{"formula": "amorphous phase of In-Ga-Zn-O with 1:3:2 cation stoichiometry", "case": "interstitial H (charge 0; with a neutral H atom or a hole on O)", "xc": "HSE06 on r²SCAN geometries", "remark": "not checked against measurements; a learned potential made the glass; such forms are almost never the stable ones; most sites ionize in HSE06", "average overall EPR linewidth (standard deviation) from In, Ga and H hyperfine interactions for 9 sites [mT]": 21.7, "second-moment width √M_2 of the whole EPR spectrum from In, Ga and H hyperfine couplings (lowest of 9 sites) [mT]": 11.6, "σ of the entire EPR pattern (In, Ga and H hfs), max of 9 sites [mT]": 41.0, "SD (1σ) of the rms width of the whole EPR hyperfine pattern (In, Ga and H nuclei, 9 sites) [mT]": 8.8}
{"formula": "amorphous phase of In-Ga-Zn-O with 5:1:6 cation stoichiometry", "case": "O vacancy (charge +1)", "xc": "LAK on r²SCAN geometries", "remark": "not checked against measurements; a learned potential made the glass; such forms are almost never the stable ones; most sites may ionize in a larger cell", "average overall EPR linewidth (standard deviation) from In, Ga and H hyperfine interactions for 19 sites [mT]": 184.3, "second-moment width √M_2 of the whole EPR spectrum from In, Ga and H hyperfine couplings (lowest of 19 sites) [mT]": 13.0, "σ of the entire EPR pattern (In, Ga and H hfs), max of 19 sites [mT]": 487.6, "SD (1σ) of the rms width of the whole EPR hyperfine pattern (In, Ga and H nuclei, 19 sites) [mT]": 144.7}
{"formula": "non-crystalline InGaZnO4 formed by cooling at 270 kelvin per picosecond", "case": "O vacancy holding one H (charge 0; as H on metal; the missing O was bonded to 2 In, 1 Ga and 1 Zn; nearest metals Ga at 1.8 Å, Zn at 1.8 Å, In at 2.3 Å, In at 3.5 Å and In at 3.6 Å)", "xc": "r²SCAN", "remark": "not checked against measurements; a learned potential made the glass; this form is never the stable one in HSE06", "second-moment width √M_2 of the full In, Ga and H ESR hyperfine envelope [mT]": 477.3, "RMS field spread σ_B of the whole In, Ga and H EPR hyperfine pattern about its center of gravity (largest single-nucleus contribution excluded) [mT]": 29.5, "PR_spin (fraction of cell, ≈170 atoms)": 0.036}
{"formula": "amorphous Ga-Zn oxide (Ga:Zn = 1:5)", "case": "O vacancy (charge +1; the missing O was bonded to 2 Ga and 1 Zn; nearest metals Ga at 1.6 Å, Ga at 1.9 Å, Zn at 2.2 Å, Zn at 3.0 Å and Zn at 3.4 Å)", "xc": "LAK on r²SCAN geometries", "remark": "not checked against measurements; a learned potential made the glass; the structure isn't a minimum in HSE06; this form is never the stable one in HSE06", "second-moment width √M_2 of the full In, Ga and H ESR hyperfine envelope [mT]": 43.8, "RMS field spread σ_B of the whole In, Ga and H EPR hyperfine pattern about its center of gravity (largest single-nucleus contribution excluded) [mT]": 9.7, "PR_spin (fraction of cell, ≈150 atoms)": 0.069}
{"formula": "amorphous In-Ga-Zn oxide (In:Ga:Zn = 1:1:2)", "case": "O vacancy (charge +1; the missing O was bonded to 1 In, 1 Ga and 2 Zn; nearest metals Zn at 1.8 Å, In at 2.0 Å, Zn at 2.3 Å, Ga at 2.5 Å and Zn at 3.2 Å)", "xc": "LAK on r²SCAN geometries", "remark": "not checked against measurements; a learned potential made the glass; it may ionize in a larger cell; this form is never the stable one in HSE06", "second-moment width √M_2 of the full In, Ga and H ESR hyperfine envelope [mT]": 240.9, "RMS field spread σ_B of the whole In, Ga and H EPR hyperfine pattern about its center of gravity (largest single-nucleus contribution excluded) [mT]": 15.9, "PR_spin (fraction of cell, ≈160 atoms)": 0.070}
{"formula": "amorphous phase of In-Ga-Zn-O with 1:4:1 cation stoichiometry", "case": "O vacancy (charge +1; the missing O was bonded to 1 In and 2 Ga; nearest metals Ga at 1.8 Å, Ga at 2.0 Å, In at 3.1 Å, Ga at 3.2 Å and Zn at 3.3 Å)", "xc": "HSE06 on r²SCAN geometries", "remark": "not checked against measurements; a learned potential made the glass; this form is never the stable one in HSE06", "second-moment width √M_2 of the full In, Ga and H ESR hyperfine envelope [mT]": 112.6, "RMS field spread σ_B of the whole In, Ga and H EPR hyperfine pattern about its center of gravity (largest single-nucleus contribution excluded) [mT]": 7.6, "PR_spin (fraction of cell, ≈170 atoms)": 0.025}
{"formula": "indium gallium oxide (amorphous, 1 In per 1 Ga)", "case": "O vacancy holding two H (charge +1; as H2; the missing O was bonded to 1 In and 2 Ga; nearest metals Ga at 1.8 Å, In at 2.1 Å, Ga at 3.0 Å, Ga at 3.0 Å and Ga at 3.2 Å)", "xc": "HSE06 on r²SCAN geometries", "remark": "not checked against measurements; a learned potential made the glass; it may ionize in a larger cell; this form is never the stable one in HSE06", "second-moment width √M_2 of the full In, Ga and H ESR hyperfine envelope [mT]": 154.1, "RMS field spread σ_B of the whole In, Ga and H EPR hyperfine pattern about its center of gravity (largest single-nucleus contribution excluded) [mT]": 79.2, "PR_spin (fraction of cell, ≈180 atoms)": 0.039}
{"formula": "indium zinc oxide (amorphous, 1 In per 1 Zn)", "case": "interstitial H (charge 0; as H on metal; nearest metals Zn at 1.7 Å, Zn at 1.9 Å, Zn at 2.5 Å, Zn at 3.1 Å and Zn at 3.1 Å)", "xc": "r²SCAN", "remark": "not checked against measurements; a learned potential made the glass; the structure isn't a minimum in HSE06; this form is never the stable one in HSE06", "second-moment width √M_2 of the full In, Ga and H ESR hyperfine envelope [mT]": 15.2, "RMS field spread σ_B of the whole In, Ga and H EPR hyperfine pattern about its center of gravity (largest single-nucleus contribution excluded) [mT]": 5.4, "PR_spin (fraction of cell, ≈160 atoms)": 0.049}
{"formula": "amorphous Ga-Zn oxide (Ga:Zn = 2:1)", "case": "O vacancy (charge +1; the missing O was bonded to 2 Ga and 1 Zn; nearest metals Ga at 1.5 Å, Zn at 2.3 Å, Ga at 2.4 Å, Ga at 3.0 Å and Ga at 3.1 Å)", "xc": "HSE06 on r²SCAN geometries", "remark": "not checked against measurements; a learned potential made the glass; this form is never the stable one in HSE06", "second-moment width √M_2 of the full In, Ga and H ESR hyperfine envelope [mT]": 129.5, "RMS field spread σ_B of the whole In, Ga and H EPR hyperfine pattern about its center of gravity (largest single-nucleus contribution excluded) [mT]": 3.3, "PR_spin (fraction of cell, ≈170 atoms)": 0.026}
{"formula": "amorphous In-Ga-Zn oxide (In:Ga:Zn = 2:3:1)", "case": "O vacancy (charge +1; the missing O was bonded to 2 In and 1 Ga; nearest metals In at 2.3 Å, In at 2.4 Å, Ga at 2.9 Å, In at 3.0 Å and Zn at 3.4 Å)", "xc": "r²SCAN", "remark": "not checked against measurements; a learned potential made the glass; it may ionize in a larger cell; this form is never the stable one in HSE06", "second-moment width √M_2 of the full In, Ga and H ESR hyperfine envelope [mT]": 596.2, "RMS field spread σ_B of the whole In, Ga and H EPR hyperfine pattern about its center of gravity (largest single-nucleus contribution excluded) [mT]": 42.6, "PR_spin (fraction of cell, ≈170 atoms)": 0.039}
{"formula": "amorphous In-Ga oxide (In:Ga = 1:5)", "case": "O vacancy (charge +1; the missing O was bonded to 3 Ga; nearest metals Ga at 1.8 Å, Ga at 1.8 Å, Ga at 2.1 Å, Ga at 3.6 Å and Ga at 3.7 Å)", "xc": "r²SCAN", "remark": "not checked against measurements; a learned potential made the glass; this form is never the stable one in HSE06", "second-moment width √M_2 of the full In, Ga and H ESR hyperfine envelope [mT]": 99.2, "RMS field spread σ_B of the whole In, Ga and H EPR hyperfine pattern about its center of gravity (largest single-nucleus contribution excluded) [mT]": 13.0, "PR_spin (fraction of cell, ≈180 atoms)": 0.034}
{"formula": "amorphous In2O3", "case": "O vacancy holding one H (charge 0; as H on metal; the missing O was bonded to 3 In; nearest metals In at 1.6 Å, In at 2.1 Å, In at 2.4 Å, In at 3.1 Å and In at 3.8 Å)", "xc": "HSE06 on r²SCAN geometries", "remark": "not checked against measurements; a learned potential made the glass; this form is never the stable one in HSE06", "second-moment width √M_2 of the full In, Ga and H ESR hyperfine envelope [mT]": 224.5, "RMS field spread σ_B of the whole In, Ga and H EPR hyperfine pattern about its center of gravity (largest single-nucleus contribution excluded) [mT]": 140.2, "PR_spin (fraction of cell, ≈180 atoms)": 0.054}
{"formula": "amorphous phase of In-Ga-Zn-O with 1:1:4 cation stoichiometry", "case": "O vacancy (charge +1; the missing O was bonded to 1 Ga and 2 Zn; nearest metals Ga at 1.8 Å, Zn at 2.0 Å, Zn at 2.3 Å, Zn at 3.1 Å and Zn at 3.1 Å)", "xc": "LAK on r²SCAN geometries", "remark": "not checked against measurements; a learned potential made the glass; this form is never the stable one in HSE06", "second-moment width √M_2 of the full In, Ga and H ESR hyperfine envelope [mT]": 83.6, "RMS field spread σ_B of the whole In, Ga and H EPR hyperfine pattern about its center of gravity (largest single-nucleus contribution excluded) [mT]": 11.5, "PR_spin (fraction of cell, ≈160 atoms)": 0.044}
{"formula": "amorphous Ga2O3", "case": "O vacancy holding one H (charge 0; as H on metal; the missing O was bonded to 3 Ga; nearest metals Ga at 1.7 Å, Ga at 1.8 Å, Ga at 2.4 Å, Ga at 3.0 Å and Ga at 3.2 Å)", "xc": "LAK on r²SCAN geometries", "remark": "not checked against measurements; a learned potential made the glass; this form is never the stable one in HSE06", "second-moment width √M_2 of the full In, Ga and H ESR hyperfine envelope [mT]": 64.9, "RMS field spread σ_B of the whole In, Ga and H EPR hyperfine pattern about its center of gravity (largest single-nucleus contribution excluded) [mT]": 45.8, "PR_spin (fraction of cell, ≈180 atoms)": 0.040}
{"formula": "indium gallium oxide (amorphous, 2 In per 1 Ga)", "case": "O vacancy (charge +1; the missing O was bonded to 1 In and 2 Ga; nearest metals Ga at 1.8 Å, Ga at 2.1 Å, In at 2.3 Å, In at 3.1 Å and In at 3.5 Å)", "xc": "LAK on r²SCAN geometries", "remark": "not checked against measurements; a learned potential made the glass; it may ionize in a larger cell; this form is never the stable one in HSE06", "second-moment width √M_2 of the full In, Ga and H ESR hyperfine envelope [mT]": 97.8, "RMS field spread σ_B of the whole In, Ga and H EPR hyperfine pattern about its center of gravity (largest single-nucleus contribution excluded) [mT]": 64.2, "PR_spin (fraction of cell, ≈180 atoms)": 0.046}
{"formula": "gallium zinc oxide (amorphous, 1 Ga per 1 Zn)", "case": "interstitial H (charge 0; as H on metal; nearest metals Zn at 1.8 Å, Ga at 2.6 Å, Ga at 2.7 Å, Ga at 2.8 Å and Ga at 2.9 Å)", "xc": "r²SCAN", "remark": "not checked against measurements; a learned potential made the glass; this form is never the stable one in HSE06", "second-moment width √M_2 of the full In, Ga and H ESR hyperfine envelope [mT]": 19.4, "RMS field spread σ_B of the whole In, Ga and H EPR hyperfine pattern about its center of gravity (largest single-nucleus contribution excluded) [mT]": 1.9, "PR_spin (fraction of cell, ≈160 atoms)": 0.031}
{"formula": "amorphous phase of In-Ga-Zn-O with 1:3:6 cation stoichiometry", "case": "O vacancy (charge +1; the missing O was bonded to 2 Ga and 2 Zn; nearest metals Ga at 1.9 Å, Zn at 2.4 Å, Zn at 2.4 Å, Ga at 2.7 Å and Ga at 3.5 Å)", "xc": "r²SCAN", "remark": "not checked against measurements; a learned potential made the glass; this form is never the stable one in HSE06", "second-moment width √M_2 of the full In, Ga and H ESR hyperfine envelope [mT]": 99.6, "RMS field spread σ_B of the whole In, Ga and H EPR hyperfine pattern about its center of gravity (largest single-nucleus contribution excluded) [mT]": 3.0, "PR_spin (fraction of cell, ≈150 atoms)": 0.034}
{"formula": "indium zinc oxide (amorphous, 1 In per 5 Zn)", "case": "O vacancy (charge +1; the missing O was bonded to 2 In and 2 Zn; nearest metals In at 2.0 Å, Zn at 2.1 Å, In at 2.5 Å, Zn at 2.6 Å and Zn at 3.4 Å)", "xc": "LAK on r²SCAN geometries", "remark": "not checked against measurements; a learned potential made the glass; it may ionize in a larger cell; this form is never the stable one in HSE06", "second-moment width √M_2 of the full In, Ga and H ESR hyperfine envelope [mT]": 415.9, "RMS field spread σ_B of the whole In, Ga and H EPR hyperfine pattern about its center of gravity (largest single-nucleus contribution excluded) [mT]": 14.1, "PR_spin (fraction of cell, ≈150 atoms)": 0.051}
{"formula": "indium zinc oxide (amorphous, 1 In per 3 Zn)", "case": "O vacancy (charge +1; the missing O was bonded to 1 In and 3 Zn; nearest metals Zn at 2.0 Å, Zn at 2.2 Å, In at 2.4 Å, Zn at 2.8 Å and Zn at 3.4 Å)", "xc": "HSE06 on r²SCAN geometries", "remark": "not checked against measurements; a learned potential made the glass; it may ionize in a larger cell; this form is never the stable one in HSE06", "second-moment width √M_2 of the full In, Ga and H ESR hyperfine envelope [mT]": 18.7, "RMS field spread σ_B of the whole In, Ga and H EPR hyperfine pattern about its center of gravity (largest single-nucleus contribution excluded) [mT]": 13.8, "PR_spin (fraction of cell, ≈150 atoms)": 0.068}
{"formula": "gallium zinc oxide (amorphous, 1 Ga per 2 Zn)", "case": "O vacancy (charge +1; the missing O was bonded to 4 Zn; nearest metals Zn at 1.8 Å, Zn at 2.2 Å, Zn at 2.2 Å, Zn at 2.5 Å and Zn at 3.3 Å)", "xc": "LAK on r²SCAN geometries", "remark": "not checked against measurements; a learned potential made the glass; it may ionize in a larger cell; this form is never the stable one in HSE06", "second-moment width √M_2 of the full In, Ga and H ESR hyperfine envelope [mT]": 4.5, "RMS field spread σ_B of the whole In, Ga and H EPR hyperfine pattern about its center of gravity (largest single-nucleus contribution excluded) [mT]": 2.6, "PR_spin (fraction of cell, ≈160 atoms)": 0.097}
{"formula": "gallium zinc oxide (amorphous, 5 Ga per 1 Zn)", "case": "O vacancy (charge +1; the missing O was bonded to 3 Ga; nearest metals Ga at 1.6 Å, Ga at 2.7 Å, Ga at 2.8 Å, Ga at 3.1 Å and Ga at 3.4 Å)", "xc": "r²SCAN", "remark": "not checked against measurements; a learned potential made the glass; this form is never the stable one in HSE06", "second-moment width √M_2 of the full In, Ga and H ESR hyperfine envelope [mT]": 158.5, "RMS field spread σ_B of the whole In, Ga and H EPR hyperfine pattern about its center of gravity (largest single-nucleus contribution excluded) [mT]": 4.7, "PR_spin (fraction of cell, ≈170 atoms)": 0.019}
{"formula": "amorphous In-Ga oxide (In:Ga = 1:2)", "case": "O vacancy holding one H (charge 0; as H on metal; the missing O was bonded to 2 In and 1 Ga; nearest metals Ga at 1.6 Å, In at 2.2 Å, In at 2.7 Å, Ga at 3.1 Å and Ga at 3.4 Å)", "xc": "LAK on r²SCAN geometries", "remark": "not checked against measurements; a learned potential made the glass; this form is never the stable one in HSE06", "second-moment width √M_2 of the full In, Ga and H ESR hyperfine envelope [mT]": 953.0, "RMS field spread σ_B of the whole In, Ga and H EPR hyperfine pattern about its center of gravity (largest single-nucleus contribution excluded) [mT]": 29.6, "PR_spin (fraction of cell, ≈180 atoms)": 0.026}
{"formula": "amorphous phase of In-Ga-Zn-O with 1:2:1 cation stoichiometry", "case": "O vacancy (charge +1; the missing O was bonded to 1 In and 2 Ga; nearest metals Ga at 1.8 Å, Ga at 2.3 Å, In at 3.3 Å, In at 3.3 Å and Ga at 3.5 Å)", "xc": "HSE06 on r²SCAN geometries", "remark": "not checked against measurements; a learned potential made the glass; this form is never the stable one in HSE06", "second-moment width √M_2 of the full In, Ga and H ESR hyperfine envelope [mT]": 147.4, "RMS field spread σ_B of the whole In, Ga and H EPR hyperfine pattern about its center of gravity (largest single-nucleus contribution excluded) [mT]": 5.2, "PR_spin (fraction of cell, ≈170 atoms)": 0.017}
{"formula": "amorphous phase of In-Ga-Zn-O with 2:1:2 cation stoichiometry", "case": "O vacancy (charge +1)", "xc": "r²SCAN", "remark": "not checked against measurements; a learned potential made the glass; such forms are almost never the stable ones; some sites may ionize in a larger cell; some sites aren't minima in HSE06", "average overall EPR linewidth (standard deviation) from In, Ga and H hyperfine interactions for 24 sites [mT]": 138.7, "second-moment width √M_2 of the whole EPR spectrum from In, Ga and H hyperfine couplings (lowest of 24 sites) [mT]": 25.3, "σ of the entire EPR pattern (In, Ga and H hfs), max of 24 sites [mT]": 482.0, "SD (1σ) of the rms width of the whole EPR hyperfine pattern (In, Ga and H nuclei, 24 sites) [mT]": 135.0}